GLLB-SC gives ordered Mg₀.₅Zn₀.₅Se (space group R3̄m) ([112̄0]–[0001] shear strain: +3.38%) (remark: doubtful) a mean electron mass of 0.30 m_e.